{"compound": "gas-phase dissociative electron attachment e⁻ + MoCp(CO)(NO) → MoCp(CO) + NO⁻", "method": "PBE0-D3(BJ)//ωB97X-D3(BJ)", "remark": "not checked against measurements; a ground state's spin is unsure", "Eth (thermochemical, 0 K) [eV]": 3.13}
{"compound": "bare W(110)", "system": "MoCl5 adsorbed on a full inhibitor layer of 1,3-diisopropylimidazol-2-ylidene (bound by IiPr → C9H15N2* + ½ H2; 1.3 per nm²), 1.48 nm² cell", "method": "transition-state theory on rev-vdW-DF2//r2SCAN+rVV10", "remark": "not checked against measurements; the inhibitors move aside, over an unknown barrier; with estimated vibrations", "Arrhenius activation energy Ea,des for desorption of the intact molecule, T = 400 °C [eV]": 5.60, "log10 of the first-order rate constant for molecular desorption in s⁻¹ at 250 °C": -35.3, "log10 of the first-order rate constant for molecular desorption in s⁻¹ at 400 °C": -23.2, "log10 of the first-order rate constant for molecular desorption in s⁻¹ at 550 °C": -15.6}
{"compound": "GeSi3", "space_group": "P-4m2", "system": "Rh on Si's site, an ordered alloy, on the 1c site with 4 Si neighbours at a mean 2.36 Å, with the pure elements as reservoirs", "method": "HSE06", "remark": "a hybrid suits this metal reservoir poorly; not checked against measurements", "defect formation energy at mid-gap [eV]": 0.38, "q minimizing the formation energy E_f(q) at EF = Eg/2 above the VBM [e]": 0.00, "formation energy (charge +1, Fermi level at VBM) [eV]": -0.05, "formation energy (charge 0, Fermi level at VBM) [eV]": 0.38, "formation energy (charge -1, Fermi level at VBM) [eV]": 1.05}
{"compound": "antipolar orthorhombic (Pbca) HfO₂ doped with 18.8 cat.% Lu, charge-compensated by oxygen vacancies on 4.69% of the O sites", "system": "stress-free, one quasi-random Hf26Lu6O61 cell", "method": "r2SCAN+rVV10", "remark": "not checked against measurements", "shortest lattice parameter of the pseudocubic cell [Å]": 5.060, "middle pseudocubic lattice parameter [Å]": 5.106, "longest pseudocubic axis [Å]": 5.191}
{"compound": "one Cu atom on free-standing monolayer 1H-WS2 with two S vacancies, one in each face and as close as they can be", "method": "rev-vdW-DF2 on r2SCAN+rVV10 geometries", "remark": "not checked against measurements", "through-plane migration barrier across the sheet from the landing site [eV]": 3.53}
{"compound": "reaction Cu(hfac)(vtms)(g) + 3/2 [AlI3]2(g) + 7/2 H2(g) → CuAl2(s) + Al(hfac)I2(g) + vtms(g) + 7 HI(g)", "system": "hfac: hexafluoroacetylacetonate, vtms: vinyltrimethylsilane, SiC5H12", "method": "RPBE//rev-vdW-DF2", "remark": "this method missed its lab check, putting depositions too far uphill", "ΔE_rxn (electronic) [eV]": 5.05, "Gibbs reaction energy at 200 °C, all gases at 1 bar each [eV]": 2.57, "Gibbs reaction energy at 300 °C, all gases at 1 bar each [eV]": 2.10, "Gibbs reaction energy at 400 °C, all gases at 1 bar each [eV]": 1.65}
{"compound": "gas-phase dissociation Mo(NtBu)(OH)2 → Mo(NtBu)(OH) + OH", "method": "B2GP-PLYP-D3(BJ)//ωB97X-D3(BJ)", "remark": "not checked against measurements; a ground state's spin is unsure", "dissociation energy at 0 K [eV]": 4.38}
{"compound": "hydroxylated low-cristobalite SiO₂(101) with 4.9 non-geminal silanols per nm²", "system": "etch step (*O)3Si(OH) + H2O(g) + H2O(g) → (*O)2Si(OH)2 + *OH + H2O(g) (H2O breaking the Si-O back bond, with a second H2O as the proton's relay), 1.63 nm² cell", "method": "RPBE//r2SCAN+rVV10", "remark": "r2SCAN+rVV10 missed its lab check on barriers; a better way to the gas may need less; a higher saddle may lie on the way", "effective activation energy Ea,eff (largest uphill climb from any state to a later one, desorption included) [eV]": 1.89}
{"compound": "bare TiSi₂ (C54) (001)", "system": "inhibitor layer of aniline (bound by aniline → C6H6N* + H*), 1.57 nm² cell", "method": "r2SCAN+rVV10", "remark": "this method missed its lab check on layers' densities and losses; the full layer is bonded otherwise than a lone molecule; the slab has a lower form", "ΔE per molecule added, θ = 3.8 → 4.5 nm⁻² [eV]": -1.07, "ΔE per molecule added, θ = 4.5 → 5.1 nm⁻² [eV]": -0.62}
{"compound": "2H-WSe₂", "system": "tungsten divacancy, 2H polytype, at the measured lattice, charge 0, atom: Se with 2 Se at 2.49 to 2.59 Å and 1 W at 2.51 Å, bonded to the defect's own Se", "method": "r2SCAN ΔSCF", "remark": "such values missed their lab check, which had only other elements", "binding-energy shift of the Se 3d photoemission peak from its position in the defect-free material [eV]": 0.21, "initial-state term of ΔEB(Se 3d) (defective minus perfect crystal) [eV]": 0.74, "screening contribution to the Se 3d binding-energy shift with respect to the pristine crystal [eV]": -0.53}
{"compound": "Hf substituting for W in amorphous W₂N", "system": "mean over sites", "method": "r2SCAN", "remark": "not checked against measurements; a learned potential made the glass; sites were chosen for an easy hop of the host's atom", "binding energy of the solute–V_W pair at neighbouring sites (positive = bound) [eV]": 0.34, "relative activation energy for vacancy hopping vs W (barrier difference less binding) [eV]": -1.38}
{"compound": "Ni(PF₃)* → Ni* + PF₃* on the Ni/Si-terminated NiSi(111) surface", "method": "r2SCAN+rVV10//rev-vdW-DF2", "remark": "the same calculation in rev-vdW-DF2 missed its lab check", "Ea from the adsorbed reactant [eV]": 1.02}
{"compound": "rutile TiO2", "space_group": "P42/mnm", "system": "Mg on Ti's site, charge -1, spin 1/2, about Cs symmetry, nucleus: Ti with 6 O at 1.85 to 2.10 Å, 2.1 Å from the atom with the most spin", "method": "HSE06", "remark": "this charge is never the stable one", "⁴⁷Ti hyperfine matrix eigenvalue with the smallest absolute value [MHz]": 2.77, "principal value of A(⁴⁷Ti) with the second-largest magnitude [MHz]": 3.20, "principal value of A(⁴⁷Ti) with the largest magnitude [MHz]": 3.49, "core contribution to A_iso(⁴⁷Ti) [MHz]": -1.14}
{"compound": "the gas-phase dissociative electron attachment e⁻ + WOCl4(OH2) → WOCl3(OH2)⁻ + Cl", "method": "PBE0-D3(BJ)//ωB97X-D3(BJ)", "remark": "not checked against measurements; a ground state's spin is unsure", "Eth (thermochemical, 0 K) [eV]": 0.90}
{"compound": "CH₃NH* → CH₂NH* + H* on Co/Si-terminated CoSi(100)", "method": "harmonic transition-state theory on r2SCAN+rVV10//rev-vdW-DF2", "remark": "the same calculation in rev-vdW-DF2 missed its lab check on barriers; the slab's lower magnetic state isn't used", "log10(kf/s⁻¹) at 200 °C": 5.2, "log10(kf/s⁻¹) at 300 °C": 6.5, "log10(kf/s⁻¹) at 400 °C": 7.4, "log₁₀(k_−1/s⁻¹), reverse step, per site with θ = 1 for each reacting adsorbate, T = 300 °C": 8.3}
{"compound": "gaseous Pd(PF3)2⁻", "system": "doublet, anion of: bis(trifluorophosphine)palladium", "method": "ωB97X-D3(BJ)", "Pd–P distance (center to ligand) [Å]": 2.166, "angle P-Pd-P [degrees]": 151}